DFT results

compound, space group, case, functional, remark, result
CuAu-ordered InGaSb₂, P4̄m2, (1+1) SL, r2SCAN, doubtful, Voigt–Reuss–Hill shear modulus 24.32 GPa; isotropic Young's modulus in the Voigt–Reuss–Hill (VRH) scheme 61.46 GPa; isotropic Poisson ratio (VRH) 0.263; HV (empirical estimate) 3.673 GPa; isotropic aggregate VP 3.691 km s⁻¹; transverse wave speed cT in a polycrystalline solid 2.092 km s⁻¹
Li₄Ag₂BiSb, P4̄m2, (1+1) SL, PET-OMat-S (machine-learned potential), -, Voigt–Reuss–Hill shear modulus 12.40 GPa; isotropic Young's modulus in the Voigt–Reuss–Hill (VRH) scheme 33.89 GPa; isotropic Poisson ratio (VRH) 0.367; isotropic aggregate VP 3.084 km s⁻¹; transverse wave speed cT in a polycrystalline solid 1.414 km s⁻¹; Debye characteristic temperature from elastic data 177.1 K
GeSi₂, I4₁/amd, -, PBE, -, Voigt–Reuss–Hill shear modulus 57.65 GPa; isotropic Young's modulus in the Voigt–Reuss–Hill (VRH) scheme 139.3 GPa; elastic constant C11 164.6 GPa; elastic constant C12 24.53 GPa; elastic constant C13 50.36 GPa; elastic constant C33 137.0 GPa
Al₂SbAs, P4̄m2, (1+1) SL, PET-MAD-S 1.6 (machine-learned potential), -, Voigt–Reuss–Hill shear modulus 33.33 GPa; isotropic Young's modulus in the Voigt–Reuss–Hill (VRH) scheme 83.90 GPa; isotropic Poisson ratio (VRH) 0.259; HV (empirical estimate) 5.032 GPa; isotropic aggregate VP 5.072 km s⁻¹; transverse wave speed cT in a polycrystalline solid 2.893 km s⁻¹
Th₂SiGeTe₂, P4/mmm, (1+1) SL, SevenNet-0 (machine-learned potential), -, Voigt–Reuss–Hill shear modulus 28.95 GPa; isotropic Young's modulus in the Voigt–Reuss–Hill (VRH) scheme 76.68 GPa; isotropic Poisson ratio (VRH) 0.324; isotropic aggregate VP 3.647 km s⁻¹; transverse wave speed cT in a polycrystalline solid 1.859 km s⁻¹; Debye characteristic temperature from elastic data 206.5 K
Co₃Ni₃N₂, P312, (2+2) SL, MACE-MPA-0 (machine-learned potential), -, Voigt–Reuss–Hill shear modulus 66.00 GPa; isotropic Young's modulus in the Voigt–Reuss–Hill (VRH) scheme 177.5 GPa; isotropic Poisson ratio (VRH) 0.344; isotropic aggregate VP 5.788 km s⁻¹; transverse wave speed cT in a polycrystalline solid 2.819 km s⁻¹; Debye characteristic temperature from elastic data 444.9 K
In₂Al₂PNSb₂, P3m1, (1+1) SL, MACE-MPA-0 (machine-learned potential), -, Voigt–Reuss–Hill shear modulus 21.22 GPa; isotropic Young's modulus in the Voigt–Reuss–Hill (VRH) scheme 56.91 GPa; elastic constant C11 86.16 GPa; elastic constant C12 48.33 GPa; elastic constant C13 39.71 GPa; elastic constant C33 111.0 GPa
AgPb, P4/mmm, 1 + 1 superlattice, PET-OMat-S (machine-learned potential), doubtful, Voigt–Reuss–Hill shear modulus 5.75 GPa; isotropic Young's modulus in the Voigt–Reuss–Hill (VRH) scheme 16.58 GPa; isotropic Poisson ratio (VRH) 0.441
Cs2CdPbF6, R-3m, 2 + 2 superlattice, PET-MAD-S 1.6 (machine-learned potential), -, Voigt–Reuss–Hill shear modulus 21.21 GPa; isotropic Young's modulus in the Voigt–Reuss–Hill (VRH) scheme 55.89 GPa; isotropic Poisson ratio (VRH) 0.318; isotropic aggregate VP 3.697 km s⁻¹; transverse wave speed cT in a polycrystalline solid 1.912 km s⁻¹; Debye characteristic temperature from elastic data 234.7 K
Ti₂Cr₂CN₃, Cmm2, (2+2) SL, MACE-MPA-0 (machine-learned potential), -, Voigt–Reuss–Hill shear modulus 123.0 GPa; isotropic Young's modulus in the Voigt–Reuss–Hill (VRH) scheme 312.1 GPa; isotropic Poisson ratio (VRH) 0.269; isotropic aggregate VP 8.049 km s⁻¹; transverse wave speed cT in a polycrystalline solid 4.528 km s⁻¹; Debye characteristic temperature from elastic data 727.1 K
CuAu-ordered Ga₂AsP, -, (1+1) SL, PBE, -, Voigt–Reuss–Hill shear modulus 45.88 GPa; isotropic Young's modulus in the Voigt–Reuss–Hill (VRH) scheme 112.5 GPa; isotropic Poisson ratio (VRH) 0.226; HV (empirical estimate) 6.929 GPa; isotropic aggregate VP 5.321 km s⁻¹; transverse wave speed cT in a polycrystalline solid 3.165 km s⁻¹
NaAuO, Cmme, -, SevenNet-l3i5 (machine-learned potential), -, Voigt–Reuss–Hill shear modulus 6.12 GPa; isotropic Young's modulus in the Voigt–Reuss–Hill (VRH) scheme 17.50 GPa; Γ-point frequency of the computational cell's topmost phonon branch 599.2 cm⁻¹; isotropic Poisson ratio (VRH) 0.430; isotropic aggregate VP 2.729 km s⁻¹; transverse wave speed cT in a polycrystalline solid 0.959 km s⁻¹
AlGaB₄N₆, Pm, (1+1) SL, MACE-MPA-0 (machine-learned potential), -, Voigt–Reuss–Hill shear modulus 149.3 GPa; isotropic Young's modulus in the Voigt–Reuss–Hill (VRH) scheme 380.1 GPa; isotropic Poisson ratio (VRH) 0.273; HV (empirical estimate) 22.55 GPa; isotropic aggregate VP 10.81 km s⁻¹; transverse wave speed cT in a polycrystalline solid 6.040 km s⁻¹
Al2AsP, Pmmm, 3 + 3 superlattice, PET-OMAD-S (machine-learned potential), -, Voigt–Reuss–Hill shear modulus 42.35 GPa; isotropic Young's modulus in the Voigt–Reuss–Hill (VRH) scheme 110.4 GPa; isotropic Poisson ratio (VRH) 0.303; isotropic aggregate VP 6.196 km s⁻¹; transverse wave speed cT in a polycrystalline solid 3.291 km s⁻¹; Debye characteristic temperature from elastic data 426.0 K
ZrTiS₄, P3̄m1, -, PBE+D3(BJ), -, Voigt–Reuss–Hill shear modulus 30.83 GPa; isotropic Young's modulus in the Voigt–Reuss–Hill (VRH) scheme 73.85 GPa; elastic constant C11 140.0 GPa; elastic constant C12 27.38 GPa; elastic constant C13 8.03 GPa; elastic constant C33 50.01 GPa
AlGaP2, P-4m2, 1 + 1 superlattice, WC, -, Voigt–Reuss–Hill shear modulus 48.37 GPa; isotropic Young's modulus in the Voigt–Reuss–Hill (VRH) scheme 121.5 GPa; isotropic Poisson ratio (VRH) 0.256; HV (empirical estimate) 7.304 GPa; isotropic aggregate VP 6.798 km s⁻¹; transverse wave speed cT in a polycrystalline solid 3.893 km s⁻¹